formula	symmetry	system	theory	remark	result
SiO2 on Si(001) under 1.5% biaxial compression	-	Si atom (bonded to 4 O at 1.61 to 1.62 Å; 5.9 Å into the amorphous SiO2 from the interface) in a stack	PBEsol ΔSCF on HSE06 geometries	atoms' shifts narrowly missed their lab check; one small model of the interface; the frozen core made Si's shifts 12% too large in test molecules; includes this model's interface dipole	Si 2p XPS peak shift towards higher binding energy from the average position inside the elemental silicon 3.88 eV; Si 2p binding-energy shift in the initial-state approximation, referenced to the mean line inside the silicon 1.53 eV; final-state contribution to the Si 2p core-level shift relative to the mean line inside the silicon 2.35 eV
amorphous In-Ga oxide (In:Ga = 1:5)	-	In atom (neighbours O at 2.11, 2.16, 2.18, 2.20, 2.33 and 2.40 Å; nearest metal Ga at 3.17 Å; 6.76 Å from the defect) at an O vacancy holding one H (charge 0; as H on metal; the missing O was bonded to 3 Ga; nearest metals Ga at 1.8 Å, Ga at 2.1 Å, Ga at 2.3 Å, Ga at 3.2 Å and Ga at 3.3 Å)	DFT-r2SCAN	a learned potential made the glass; it may ionize in a larger cell; this form is never the stable one in HSE06	site-projected s spin magnetisation (PAW sphere) 0.001 electrons; spin-up minus spin-down p occupancy of the atom's PAW sphere 0.000 electrons; local d spin magnetization in the PAW sphere 0.000 electrons
a-Ga-Zn-O (cation ratio Ga:Zn = 1:2)	-	O atom (bonded to 2 Ga and 2 Zn; 2.95 Å from the defect) at an O vacancy holding one H (charge -1; as H on metal; the missing O was bonded to 2 Ga and 2 Zn; nearest metals Ga at 1.8 Å, Zn at 2.6 Å, Zn at 2.8 Å, Zn at 3.3 Å and Zn at 3.4 Å)	DFT-r2SCAN	such values missed their lab check; a learned potential made the glass; metals trap two of the electrons, and in HSE06 such forms are almost never as stable as charge +1; includes a lasting rearrangement of the glass	C_Q(¹⁷O) -2.92 MHz; asymmetry η_Q of the quadrupole coupling tensor 0.78
the gas-phase dissociation SeMe(iPr) → SeMe + iPr	-	-	B2GP-PLYP-D3(BJ)//ωB97X-D3(BJ)	not checked against measurements	0 K bond dissociation energy 2.46 eV
amorphous Ta2O5 with 4.7 OH per nm²	-	reaction C5H13O3Si* + H2 → C5H14O3Si + H* at a full inhibitor layer of trimethoxy(propyl)silane (bound by Si(nPr)(OMe)3 + H* → SiC5H13O2* + CH4O; 1.6 per nm²), 1.27 nm² cell	r²SCAN+rVV10	one patch of a glass that a learned potential made; the slab has a lower form	Bader charge of the reacting Ta atom at the transition state 2.98 e; Bader charge of the reacting O atom at the transition state -1.47 e
Ti2CN	I41/amd	Al on C's site, an ordered alloy	RPBE on r²SCAN geometries	not checked against measurements	E_sol(Al), μ_Al = E_bulk(Al), μ_C = E(diamond) 5.99 eV
process SbOBr(g) + e⁻ → SbBr(g) + O⁺(g) + 2e⁻	-	-	r²SCAN-D4//ωB97X-D3(BJ)	not checked against measurements	0 K thermochemical limit for the reaction 18.16 eV
indium antimonide (InSb)	No. 216	antiphase domain boundary on (112), rigidly shifted along the boundary plane from the ideal structure, averaged over two inequivalent boundaries	HSE06 on r²SCAN geometries	not checked against measurements; the cell has little or no gap; the two boundaries charge each other, so it depends on their spacing	fault energy per unit area 340 mJ/m²
gas-phase dissociative electron attachment e⁻ + [AlMe2(OiPr)]2 → AlMe2(OiPr)⁻ + AlMe2(OiPr)	-	-	r²SCAN-D4//ωB97X-D3(BJ)	not checked against measurements	0 K thermochemical limit for the reaction 2.52 eV
cubic diamond (carbon)	-	point defect H_i, charge -1, atom: C with 1 H at 1.16 Å and 3 C at 1.47 Å, 1.2 Å from the defect	PBEsol ΔSCF on r²SCAN geometries	such values missed their lab check; it made C-H's shift too negative	C 1s XPS chemical shift relative to the defect-free host -3.79 eV
the gas-phase dissociative ionization e⁻ + NEt → H2CN⁺ (rearranged) + CH3 + 2 e⁻	-	parent molecule: ethylnitrene	ωB97M-V//ωB97X-D3(BJ)	not checked against measurements	0 K thermochemical limit for the reaction 8.36 eV
diamond cubic Si	Fd-3m	N on Si's site, in its lowest form at each charge	DFT-r2SCAN	-	relaxation volume at charge -1, Fermi level at the top of the valence band -21.3 Å3; relaxation volume in charge state -1 with the Fermi level at the conduction band minimum -18.5 Å3; formation energy shift per percent of tensile biaxial (001) strain, q = -1, at E_F = E_V 163 meV/%; strain derivative of the defect formation energy for uniaxial stress along [110] (tensile strain positive), charge state -1, E_F at the VBM, minimum over defect orientations 3 meV/%; max. dE_f/dε over orientations (uniaxial stress ∥ [110], tensile ε > 0, q = -1, E_F = E_VBM) 150 meV/%
T-phase (P42/nmc) HfO2 (101) film with 6 layers of metal ions and vacuum on both sides	-	indexed on a 3.6 × 3.6 × 5.2 Å cell, bare, doped with 2 N for O and 1 O vacancy per 45 Å² cell, dopants in the second cation layer	one-shot HSE06 on r²SCAN+rVV10 orbitals and geometries	not checked against measurements; the doped film is only metastable; the k-mesh can miss a band edge	ionization energy of the surface near the dopants 6.61 eV; far-side ionization potential (IP) 7.61 eV; electron affinity χ on the dopant side 1.66 eV; EA (far face) 2.67 eV; computed energy gap (counting any surface states) 4.9 eV
C-type yttrium oxide	-	point defect V_Y, +1 charge state, total spin 1, Y site with 6 bonds to O averaging 2.28 Å, approximate point group C1	DD-PBE0 on HSE06 geometries	the state is in doubt	total oxygen spin population 2.02 electrons; total yttrium spin population -0.02 electrons
pristine Ir(111)	-	O atom (in C4MoO4; bonded to C; O-C 1.14 Å; one of 2 alike) of reacted Mo(CO)6 (split into C4MoO4 (on Ir) and 2 × CO (on Ir)), 0.98 nm⁻² coverage	RPBE ΔSCF on r²SCAN+rVV10 geometries	its lab check passed, but had no case like this; other products may be lower	O 1s XPS peak position on a Fermi-referenced binding-energy scale calibrated with one measured line 531.93 eV
the gas-phase dissociation Al(nBu)Cl2⁻ → Al(nBu)Cl + Cl⁻	-	-	ωB97M-V//ωB97X-D3(BJ)	not checked against measurements	dissociation energy at 0 K 2.30 eV